HSE06 hybrid DFT gives orthorhombic Al₃GaP₃Sb in Amm2, #38 a formation energy of -0.52 eV per atom.
r2SCAN meta-GGA predicts that Ag2In2Sn in P4/mbm (remark: doubtful: it includes the strain energy of another functional's geometry) has a formation energy of 0.09 eV per atom.
rVV10 predicts that YGaI2Cl2 in P-1 has a formation energy of -1.68 eV per atom.
r2SCAN meta-GGA gives SrPbSi in Pnma a formation energy of -0.26 eV per atom.
r2SCAN meta-GGA predicts that orthorhombic WCo₅Pt₆ in Cmmm, #65 has a formation energy of -0.17 eV per atom.
DFT-LDA gives orthorhombic Ta₃AlC in Cmcm, #63 (remark: doubtful: it includes the strain energy of another functional's geometry) a formation energy of -0.48 eV per atom.
RPA@r2SCAN gives monoclinic PtCd₃Ag in Cm, #8 a formation energy of -0.21 eV per atom.
PET-OMat-S (machine-learned potential) predicts that tetragonal Pd₄Ni₅ in I4/mmm, #139 has a formation energy of 0.02 eV per atom.